Simulation summary

BaAg2SnSe4 (I222) was studied in r2SCAN+rVV10, where its number of 4d electrons per silver atom in filled states equals 9.8, its occupied Ag 4d band center relative to the valence band maximum equals -4.37 eV, its number of 5p electrons per barium atom in filled states equals 6.0, its occupied Ba 5p band center relative to the valence band maximum equals -13.82 eV, its number of 5s electrons per tin atom in filled states equals 1.3 and its occupied Sn 5s band center relative to the valence band maximum equals -9.23 eV. Y2Au2Sn (P42/mnm) was studied in r²SCAN, where its number of 4d electrons per yttrium atom in filled states equals 2.1, its barycentre of the filled part of the Y 4d band referenced to the Fermi energy equals -2.76 eV, its number of 5d electrons per gold atom in filled states equals 9.6, its barycentre of the filled part of the Au 5d band referenced to the Fermi energy equals -5.28 eV, its number of 5s electrons per tin atom in filled states equals 1.5 and its barycentre of the filled part of the Sn 5s band referenced to the Fermi energy equals -7.48 eV. Al1 Bi2 Co1 O6 (R3) was studied in r2SCAN+U, where its number of 6s electrons per bismuth atom in filled states equals 1.8, its occupied Bi 6s band center relative to the valence band maximum equals -8.34 eV, its number of 6p electrons per bismuth atom in filled states equals 1.3, its occupied Bi 6p band center relative to the valence band maximum equals -3.87 eV, its number of 3p electrons per aluminum atom in filled states equals 0.6 and its occupied Al 3p band center relative to the valence band maximum equals -4.96 eV. Ga1 La6 Mg1 (I4/mmm) was studied in r²SCAN, where its number of 5d electrons per lanthanum atom in filled states equals 2.3, its barycentre of the filled part of the La 5d band referenced to the Fermi energy equals -1.05 eV, its number of 4f electrons per lanthanum atom in filled states equals 0.1, its barycentre of the filled part of the La 4f band referenced to the Fermi energy equals -0.70 eV, its number of 4s electrons per gallium atom in filled states equals 1.3 and its barycentre of the filled part of the Ga 4s band referenced to the Fermi energy equals -5.87 eV. Within r2SCAN+rVV10, C6H5Cl2NO (P21/c) is found to have a number of 2p electrons per nitrogen atom in filled states of 3.1, an occupied N 2p band center relative to the valence band maximum of -6.63 eV, a number of 3p electrons per chlorine atom in filled states of 5.4 and an occupied Cl 3p band center relative to the valence band maximum of -1.36 eV. CoGaSn (C2/m) was studied in r²SCAN, where its number of 3d electrons per cobalt atom in filled states equals 8.0, its barycentre of the filled part of the Co 3d band referenced to the Fermi energy equals -1.95 eV, its number of 4s electrons per gallium atom in filled states equals 1.2, its barycentre of the filled part of the Ga 4s band referenced to the Fermi energy equals -6.25 eV, its number of 4p electrons per gallium atom in filled states equals 2.1 and its barycentre of the filled part of the Ga 4p band referenced to the Fermi energy equals -3.98 eV. Within r²SCAN, Y2CuGa12 (P4/nbm) is found to have a number of 4p electrons per gallium atom in filled states of 2.1 and a barycentre of the filled part of the Ga 4p band referenced to the Fermi energy of -4.02 eV. vanadium(III) nitride (I41md) was studied in r²SCAN, where its number of 3d electrons per vanadium atom in filled states equals 3.5, its occupied V 3d band center relative to the valence band maximum equals -3.15 eV, its number of 2p electrons per nitrogen atom in filled states equals 4.1 and its occupied N 2p band center relative to the valence band maximum equals -5.29 eV. Cl2 F1 N3 Sr6 (P-3m1) was studied in r²SCAN, where its number of 2p electrons per nitrogen atom in filled states equals 4.9, its occupied N 2p band center relative to the valence band maximum equals -0.33 eV, its number of 3p electrons per chlorine atom in filled states equals 5.8, its occupied Cl 3p band center relative to the valence band maximum equals -4.87 eV, its number of 2p electrons per fluorine atom in filled states equals 5.8 and its occupied F 2p band center relative to the valence band maximum equals -5.98 eV. CuNiFeTe3 (P21/m) was studied in r2SCAN+rVV10, where its number of 5s electrons per tellurium atom in filled states equals 1.9, its barycentre of the filled part of the Te 5s band referenced to the Fermi energy equals -11.59 eV, its number of 5p electrons per tellurium atom in filled states equals 4.4 and its barycentre of the filled part of the Te 5p band referenced to the Fermi energy equals -3.30 eV. Ca2 Pt1 Rh4 Sb3 (P-4m2) was studied in r²SCAN, where its number of 4d electrons per rhodium atom in filled states equals 8.6, its barycentre of the filled part of the Rh 4d band referenced to the Fermi energy equals -2.71 eV, its number of 5d electrons per platinum atom in filled states equals 9.1, its barycentre of the filled part of the Pt 5d band referenced to the Fermi energy equals -3.21 eV, its number of 5s electrons per antimony atom in filled states equals 1.6 and its barycentre of the filled part of the Sb 5s band referenced to the Fermi energy equals -10.40 eV. Within r²SCAN, B1 Be1 Mo1 W1 (Amm2) is found to have a number of 5d electrons per tungsten atom in filled states of 4.8, a barycentre of the filled part of the W 5d band referenced to the Fermi energy of -3.70 eV, a number of 4d electrons per molybdenum atom in filled states of 5.2, a barycentre of the filled part of the Mo 4d band referenced to the Fermi energy of -3.33 eV, a number of 2p electrons per boron atom in filled states of 2.5 and a barycentre of the filled part of the B 2p band referenced to the Fermi energy of -4.71 eV. Within r2SCAN+rVV10, C16H24Cl2N2O4 (P-1) is found to have a number of 2p electrons per carbon atom in filled states of 2.7, an occupied C 2p band center relative to the valence band maximum of -5.60 eV, a number of 1s electrons per hydrogen atom in filled states of 0.6, an occupied H 1s band center relative to the valence band maximum of -5.91 eV, a number of 2p electrons per oxygen atom in filled states of 4.6 and an occupied O 2p band center relative to the valence band maximum of -3.69 eV. Within r2SCAN+rVV10, C18H11ClN2S (P-1) is found to have a number of 2p electrons per carbon atom in filled states of 2.8, an occupied C 2p band center relative to the valence band maximum of -4.77 eV, a number of 1s electrons per hydrogen atom in filled states of 0.7, an occupied H 1s band center relative to the valence band maximum of -5.73 eV, a number of 2p electrons per nitrogen atom in filled states of 3.6 and an occupied N 2p band center relative to the valence band maximum of -3.23 eV. Fe3 Si5 Y2 (P4/mnc) was studied in r²SCAN, where its number of 4d electrons per yttrium atom in filled states equals 2.4, its barycentre of the filled part of the Y 4d band referenced to the Fermi energy equals -3.07 eV, its number of 3d electrons per iron atom in filled states equals 7.1, its barycentre of the filled part of the Fe 3d band referenced to the Fermi energy equals -1.92 eV, its number of 3p electrons per silicon atom in filled states equals 2.8 and its barycentre of the filled part of the Si 3p band referenced to the Fermi energy equals -4.00 eV. Within r²SCAN, Ca2 Pd6 Sb1 (C2/m) is found to have a number of 4d electrons per palladium atom in filled states of 9.5, a barycentre of the filled part of the Pd 4d band referenced to the Fermi energy of -2.83 eV, a number of 5s electrons per antimony atom in filled states of 1.6, a barycentre of the filled part of the Sb 5s band referenced to the Fermi energy of -10.47 eV, a number of 5p electrons per antimony atom in filled states of 3.4 and a barycentre of the filled part of the Sb 5p band referenced to the Fermi energy of -4.37 eV.